## otherwise clean GaAs(110) surface, reaction Al(CH3)2* → AlCH3* + CH3* (decomposition of an adsorbed fragment; the group's CH3 moves to a surface Ga atom that is bonded to its site, and its Al atom bonds to a surface As atom that is two bonds from its site) at two bonded surface atoms (Ga-CH3 and As-Al(CH3)2), lateral cell area of 1.35 nm²
r2SCAN+rVV10 results
remark: this method missed its lab check on barriers; the surface rearranged as it relaxed
activation barrier (from the start of the path): 0.50 eV
reverse barrier: 0.15 eV

## molybdenum disilicide (MoSi$_{2}$) [I4/mmm], randomly distributed Mo_Si substitutional defects, defects on 3.2 out of 100 sites in the crystal or 5% of silicon positions, ferromagnetic start, no atomic motion, orientational average, majority and minority spins conducting in parallel
r2SCAN + Kubo-Greenwood on PBEsol geometries results
remark: spin mixing could raise it; the true value may be far higher, owing to localization; the host has few or slow carriers, so it may be off severalfold; this functional tends to overestimate metals' moments; relaxed without spin
residual resistivity: 416 μΩ cm
residual resistivity per defect concentration: 130 μΩ cm per % of sites

## (0001) surface of β-Si$_{3}$N$_{4}$ bearing 6.0 NH$_{2}$ and 6.0 NH per square nanometer, band of the N-C stretch of CH3 bonded to N (mixed with the N-C stretch of CH2 bonded to C and N; C-C stretch of CH3 bonded to C; one mode per cell) at the reacting site after the step N-Hf(NH2)(NEtMe)2* + NH3 → N-Hf(NH2)2(NEtMe)* + HNEtMe (earlier: Hf(NEtMe)4 binds at N-H and loses NEtMe as HNEtMe, then NH3 replaces the grafted group's NEtMe with NH2, releasing HNEtMe), A$_{cell}$ = 1.5 nm²
rev-vdW-DF2 results
remark: such values missed their lab check in r2SCAN+rVV10; the product may have lower forms
harmonic wavenumber: 1105 cm-1

## non-crystalline In–Ga–Zn oxide with [In]:[Ga]:[Zn] = 1:4:1, O atom (bonded to 3 Ga; 2.52 Å from the defect) at an O vacancy holding one H (charge +1; as H on metal; the missing O was bonded to 1 In and 2 Ga; nearest metals Ga at 2.0 Å, In at 2.1 Å, Ga at 2.2 Å, Ga at 3.1 Å and In at 3.6 Å)
LAK on r2SCAN geometries results
remark: such values missed their lab check; a learned potential made the glass
quadrupole coupling C_Q of ¹⁷O: 5.10 MHz

## the reaction cyclo[CCH2CHCHCCH2CHCH]* → cyclo[CCH2CHCHCCHCHCH]* + H* on Rh(100)
harmonic transition-state theory on rev-vdW-DF2 results
remark: this method missed its lab check on barriers
log10 of the forward rate constant in s⁻¹ (200 °C): 8.7
log10 of the forward rate constant in s⁻¹ (300 °C): 9.5
log10 of the forward rate constant in s⁻¹ (400 °C): 10.0
log10 of the backward rate constant in s⁻¹ (300 °C, per site at unit coverages): 7.1

## bare Cu2O(111), C atom (in CH3O3S; bonded to 3 H and S) of reacted MeSO3H (split into CH3O3S (on Cu) and H (on O)), coverage 0.81 per nm²
r2SCAN ΔSCF on r2SCAN+rVV10 geometries results
remark: not checked against measurements; another termination may be more stable; the surface is metastable, as it has a lower form; includes a rearrangement of the slab; other products may be lower
initial-state part of the C 1s shift (relative to C bonded to 3 H and S in gaseous MeSO3H): 0.09 eV

## O interstitial in amorphous In-Ga-Zn-O (In:Ga:Zn = 10:1:1), site average
DD-PBE0 results
remark: a learned potential made the glass; not checked against measurements; it may sooner change its charge at most sites; a lower hop is often missed
lowest single-hop barrier (charge -2, the spare oxide ion moves on): 0.92 eV
lowest single-hop barrier (charge 0, the O-O bond passes to another pair of O): 1.49 eV

## titanium (Ti) [P6$_{3}$/mmc], isolated 2.9 nm thick (10$\bar{1}$1) slab, 26 atomic layers, Ti termination top and bottom, bulk-truncated d$_{12}$ = 0.37 Å
RPBE on rescaled r2SCAN geometries results
remark: not checked against measurements
excess energy over the bulk crystal (0 K): 0.134 eV/atom
excess energy per nominal surface area (0 K): 1.76 J/m²

## Si$_{40}$C$_{44}$H$_{60}$ model of a-SiC:H at 42 at% H, reaction Si-H + CH3OH → Si-OCH3 + H2 of one molecule with one Si-H bond, one representative 1.49 Å bond, attacked Si coordinated by 1 H and 3 C, leaving H by 1 Si
r2SCAN+rVV10 results
remark: barely checked against measurements; the glass is a bond-switching model; probably about 0.2 eV too low, to judge by coupled cluster on molecules
transition-state energy (relative to the free gas and the empty glass): 2.46 eV
activation barrier (from the molecule's lowest state beside the bond): 1.90 eV

## restructured fluorinated hexagonal-La$_{2}$O$_{3}$(0001) slab with F, after exchanging 0.8 O per nm² for 2 F each, reaction O(surface) + F2(g) → 2 F(surface) + 1/2 O2(g), A = 1.20 nm² per surface cell
HSE06//r2SCAN+rVV10 results
remark: not checked against measurements
mean reaction energy (from zero up to this coverage): -4.74 eV

## Hacac adsorbed on Ir(100), Hacac: acetylacetone (enol)
optB88-vdW//rev-vdW-DF2 results
remark: the same calculation in rev-vdW-DF2 missed its lab check
adsorption energy (negative if bound): -2.19 eV
formation energy (against CH4(g), H2O(g) and H2(g)): 3.04 eV

## non-crystalline In–Ga–Zn oxide with [In]:[Ga]:[Zn] = 3:1:1, In atom (with a share of the trapped electrons; neighbours O at 2.10, 2.16, 2.21, 2.32 and 2.43 Å; nearest metal In at 2.93 Å; 2.58 Å from the defect) at interstitial H (charge -1; as a hydroxyl; nearest metals Ga at 2.5 Å, In at 2.6 Å, In at 2.6 Å, Ga at 2.6 Å and In at 3.1 Å)
r2SCAN ΔSCF results
remark: not checked against measurements; a learned potential made the glass; metals trap two of the electrons, and in HSE06 such forms are almost never as stable as charge +1; without the cell's charged background, about 0.2 eV higher per unit of positive charge
core-level In 3d binding-energy shift (relative to its element's mean in the defect-free film): 0.04 eV

## vacancy-compensated Ba-doped Pca2₁ Hf$_{0.5}$Zr$_{0.5}$O$_{2}$, Ba on 3.12% of cation sites and vacancies on 1.56% of O sites, (111) layer under equibiaxial strain of +3%, one Zr$_{16}$Hf$_{15}$BaO$_{63}$ special quasi-random cell, domain-wall-free switching through Pbcm with oxygen displaced across the cation layers
r2SCAN+rVV10 results
remark: this method missed its lab check; real films switch at far lower fields
intrinsic coercive field from the path's steepest slope (forward): 16.4 MV/cm
intrinsic coercive field from the path's steepest slope (backward): 14.8 MV/cm

## La$_{2}$Si$_{2}$O$_{7}$ in non-crystalline form, reaction La-O + H2 → La-H + H-O of one molecule with one La-O bond, one typical site: 2.43 Å bond, attacked La with 8 O neighbors, leaving O with 1 Si and 2 La neighbors, angles to the bond 108° and 157°
r2SCAN+rVV10 results
remark: a learned potential made the glass
zero-point correction to the energy of the molecule beside the bond before it reacts (relative to the free gas and the empty glass): 0.16 eV

## monoclinic zirconia [P2$_{1}$/c], Cl atom occupying an O lattice site next to a Ga atom occupying a Zr lattice site, charge -1, spin 1/2, on the O site with 3 Zr at a mean 2.09 Å, about C1 symmetry, nucleus: Zr with 7 O at 2.07 to 2.27 Å, 3.18 Å from the atom with the most spin
PBEsol on HSE06 geometries results
remark: hardly checked against measurements for such a metal; this charge is never the stable one; much of the isotropic part may be the PAW potential's error; the isotropic part is numerically unsure by about 3 MHz; the orbital term is left out, and may be large; the isotropic part lacks core polarization
isotropic ⁹¹Zr hyperfine coupling a: 23.2 MHz

## non-crystalline In-Zn oxide of metal composition In:Zn = 1:5, O atom (bonded to 2 In and 2 Zn; 2.79 Å from the defect) at an O vacancy holding two H (charge +2; as one H on metal and a hydroxyl; the missing O was bonded to 2 In and 2 Zn; nearest metals Zn at 1.8 Å, In at 2.4 Å, In at 2.4 Å, Zn at 2.8 Å and Zn at 3.6 Å)
HSE06 on r2SCAN geometries results
remark: such values missed their lab check; a learned potential made the glass
quadrupole coupling C_Q of ¹⁷O: -3.45 MHz

## Si(100)-(2×1):Cl with one Cl on each dimer atom, etch step (*Ge)2(*SiCl)SiCl + Cl(g) → (*Ge)(*SiCl)SiCl2 + *Ge• (Cl• breaking the Si-Ge back bond, from the Si side; Ge in place of two of the site's Si neighbours), A = 1.18 nm² per surface cell
r2SCAN+rVV10 results
remark: its electronic state is in doubt
length of the new Si-Cl bond in the product: 2.08 Å

## gaseous InMe2(NEtMe), name: (ethylmethylamido)dimethylindium
G0W0@ωB97X-D3(BJ)//ωB97X-D3(BJ) results
binding energy of occupied level 1 (counted from the highest, with levels of like energy grouped): 7.7 eV

## aqueous conversion of [Zn(C7H4O3)(H2O)4] (octahedral, singlet, ligand bound by 1 carboxyl O and 1 phenolic O) to [Zn(C7H4O3)(H2O)3] (trigonal bipyramidal, singlet, ligand bound by 1 carboxyl O and 1 phenolic O), balanced by liquid water; ligand, in any protonation state: salicylate
PBE0-D3(BJ)/SMD//B3LYP-D4 with no outer waters results
remark: not checked against measurements
standard Gibbs energy change at 25 °C: -5.9 kJ/mol

## 4H-silicon carbide, S atom occupying a C lattice site next to a missing Si atom, minimum-energy configuration at every charge state
DFT (r2SCAN) results
remark: the spin is unsure; not checked against measurements
lowest principal value of the elastic dipole (positive if it expands the crystal) (charge +1, Fermi level at the valence band top): 8.0 eV
middle principal value of the elastic dipole (positive if it expands the crystal) (charge +1, Fermi level at the valence band top): 13.1 eV
highest principal value of the elastic dipole (positive if it expands the crystal) (charge +1, Fermi level at the valence band top): 14.5 eV

## gas-phase reaction Ni(CH$_{2}$CHCH$_{2}$)$_{2}$ + PH$_{3}$ → Ni(CH$_{2}$CHCH$_{2}$)(PH$_{2}$) + CH$_{3}$CHCH$_{2}$
r2SCAN-D4//ωB97X-D3(BJ) results
remark: the same calculation in ωB97M-V missed its lab check on activation energies; the saddle lies below the separated products
activation enthalpy at 298 K (from separated reactants, singlet path): 59.2 kJ/mol

## aqueous reaction H2O + H16GeSi9 (SMILES [SiH2]1[SiH]2[SiH2][SiH]3[SiH2][SiH]1[SiH2][SiH]([SiH2]2)[GeH2]3) → H18GeOSi9 (SMILES [OH][GeH2][SiH]1[SiH2][SiH]2[SiH2][SiH2][SiH2][SiH]([SiH2]2)[SiH2]1), undissociated species, c = 1 mol/L, pure H2O as implicit solvent only
r2SCAN-D4/SMD//B3LYP-D4 results
remark: checked against only a few measurements
Gibbs energy of reaction at 25 °C: 46.6 kJ/mol

## Zn-on-Al substitutional defect near the amorphous Al$_{2}$O$_{3}$/amorphous InGaZn$_{4}$O$_{7}$ heterointerface, site in the amorphous Al$_{2}$O$_{3}$ film, 0.9 Å off interface 2, CN = 5 (O)
hybrid DFT (HSE06) results
remark: one site in one model; the glass itself may hold the carrier; not converged with the cell's size; this method missed its lab check; includes rebonding
vertical level above valence band of amorphous InGaZn4O7 (charge 0 to -1): 2.77 eV
relaxation energy after the vertical transition (charge 0 to -1): 1.79 eV
mass-weighted displacement ΔQ between the charge states (0/-1): 5.5 amu^½ Å

## α-cristobalite SiO$_{2}$(101) with a single-silanol density of 4.9 nm⁻², band of the bend of OH bonded to Si (the lower in wavenumber of 2 such; one mode per cell) at the reacting site after the step O-HfCl3* + iPrOH → O-HfCl2(OiPr)* + HCl (earlier: HfCl4 binds at O-H and loses Cl as HCl), A$_{cell}$ = 1.6 nm²
DFT-PBEsol results
remark: not checked against measurements; another conformer than in r2SCAN+rVV10; the product may have lower forms; rough, from few k-points
infrared intensity (per cell, summed over both in-plane directions): 5.2 km/mol